{"compound": "Nb3TiN4(110)", "space_group": "Pm-3m, no. 221", "method": "r²SCAN", "remark": "perhaps lowered by a distortion", "specific surface energy [J/m^2]": 1.84}
{"compound": "Hf5IrSb2", "space_group": "I4/mcm", "system": "(310) surface", "method": "r²SCAN", "specific surface energy [J/m^2]": 1.50}
{"compound": "Cd3Sc(10-10)", "space_group": "P6_3/mmc, no. 194", "method": "r²SCAN", "specific surface energy [J/m^2]": 0.81}
{"compound": "HgAsO3(20-21)", "space_group": "P-31m, no. 162", "method": "r²SCAN", "specific surface energy [J/m^2]": 0.57}
{"compound": "Ni8Si2P", "space_group": "C2/m", "system": "(001) surface, no spin", "method": "r²SCAN", "specific surface energy [J/m^2]": 2.18}
{"compound": "RuCsS2(110)", "space_group": "C2/c, no. 15", "method": "r²SCAN", "specific surface energy [J/m^2]": 0.18}
{"compound": "TmPdGa2", "space_group": "Cmcm", "system": "(131) surface", "method": "r²SCAN", "specific surface energy [J/m^2]": 1.41}
{"compound": "CdNaGeAs2(1-10)", "space_group": "P-1, no. 2", "method": "r²SCAN", "specific surface energy [J/m^2]": 0.37}
{"compound": "CdCu2SiTe2S2(001)", "space_group": "Fmm2, no. 42", "method": "r²SCAN+rVV10", "remark": "may be polar", "specific surface energy [J/m^2]": 0.84}
{"compound": "chrysoberyl (beryllium aluminate)", "system": "(201)-oriented surface", "method": "r²SCAN", "specific surface energy [J/m^2]": 2.04}
{"compound": "Zn3Mo3N(110)", "space_group": "Fd-3m, no. 227", "method": "PBEsol", "specific surface energy [J/m^2]": 2.31}
{"compound": "In2GeTe", "space_group": "I-42d", "system": "(110) surface", "method": "r²SCAN+rVV10", "specific surface energy [J/m^2]": 0.56}
{"compound": "CuPd4(107)", "space_group": "I4/mmm, no. 139", "method": "r²SCAN", "specific surface energy [J/m^2]": 1.67}
{"compound": "In3Au3Sr(012)", "space_group": "Pmmn, no. 59", "method": "r²SCAN", "specific surface energy [J/m^2]": 0.76}
{"compound": "Sr2Pd2Sb", "space_group": "C2/c", "system": "(111) surface", "method": "r²SCAN", "specific surface energy [J/m^2]": 0.81}
{"compound": "wurtz-stannite CdCu2SiS4(120)", "method": "r²SCAN", "specific surface energy [J/m^2]": 0.31}
{"compound": "Sn16GaBe15P32(111)", "space_group": "P-4, no. 81", "method": "r²SCAN", "specific surface energy [J/m^2]": 0.92}
{"compound": "Fe3Mn2(22-1)", "space_group": "C2/c, no. 15", "method": "r²SCAN", "remark": "perhaps lowered by a distortion", "specific surface energy [J/m^2]": 1.84}
{"compound": "InGe2SbTe5", "space_group": "P3m1", "system": "(01-12) surface", "method": "r²SCAN+rVV10", "specific surface energy [J/m^2]": 0.42}
{"compound": "ZrMoSi", "space_group": "Pnma", "system": "(112) surface", "method": "LDA", "specific surface energy [J/m^2]": 2.61}
{"compound": "AuPd4B(30-2)", "space_group": "C2/m, no. 12", "method": "r²SCAN", "specific surface energy [J/m^2]": 1.51}
{"compound": "Sn2MgB2O8(211)", "space_group": "P-1, no. 2", "method": "r²SCAN+rVV10", "specific surface energy [J/m^2]": 0.91}
{"compound": "layered lithium cobalt oxide(0001)", "space_group": "R-3m, no. 166", "system": "no spin", "method": "r²SCAN", "remark": "may be polar", "specific surface energy [J/m^2]": 2.71}
{"compound": "AlNiNb(311)", "space_group": "Amm2, no. 38", "method": "r²SCAN", "specific surface energy [J/m^2]": 2.38}